Simulation summary

[r²SCAN+D4] α-ZrNCl [Pmmn]: ΔE_f = -2.14 eV/atom
[DFT-r2SCAN] Li3ScBr6 [C2]: ΔE_f = -1.81 eV/atom
[DFT-r2SCAN] lithium zinc thiophosphate (LiZnPS4) [I-4]: ΔE_f = -0.79 eV/atom
[r²SCAN+rVV10] Cs2PdP2 [Cmcm]: ΔE_f = -0.67 eV/atom
[r²SCAN+rVV10] Ga2SnO4Cl2 [C2/m]: ΔE_f = -1.76 eV/atom
[r²SCAN+rVV10] tetrachlorostannane (SnCl4) [P2_1/c]: ΔE_f = -1.15 eV/atom
[r²SCAN+rVV10] RbLaSe2 [R-3m]: ΔE_f = -2.09 eV/atom
[DFT-r2SCAN] CuGeS2 [C2/m]: ΔE_f = -0.28 eV/atom
[DFT (LDA)] Ba2ScGaO5 [Imma]: ΔE_f = -3.11 eV/atom
[DFT-r2SCAN] BaMg2Pb2 [I4/mmm]: ΔE_f = -0.50 eV/atom
[DFT-r2SCAN] La2NH [R-3m]: ΔE_f = -1.04 eV/atom
[r²SCAN+U] KTlCo2O4 [I-4]: ΔE_f = -1.17 eV/atom
[DFT-r2SCAN] LaIrAgSn2 [P4/nmm]: ΔE_f = -0.62 eV/atom
[r²SCAN+rVV10] MgSeO3 [R-3]: ΔE_f = -1.81 eV/atom [expt.: MgSeO3 (amorphous): formation enthalpy -892.22 kJ/mol (298 K)]
[DFT-r2SCAN] BaAc2MgO5 [I4/mcm]: ΔE_f = -3.24 eV/atom
[DFT-r2SCAN] K2SrHgF6 [P2_1/c]: ΔE_f = -2.91 eV/atom